DFT results

H-covered GaN(000-1), reaction InCH3(g) + H* → InH(CH3)* (insertion in a surface bond) at a surface N atom, H on three top atoms in four, 1.05 nm² cell
functional: HSE06-D3(BJ)//r²SCAN+rVV10
remark: not checked against measurements
Ea (relative to the adsorbed state): 1.68 eV
relative energy of the transition state (zero = separated reactants): 0.31 eV
reverse activation energy: 1.30 eV